tetragonal P1 Pt2 (P4/mmm, #123)
functional: LDA
energy of formation: -0.15 eV/atom